Task: estimate the PBEsol result for MgCdZn4O6 in P2/m, No. 10 (-0.8% equibiaxial strain in (001)).
Answer: average volume per atom 10.2 Å³ per atom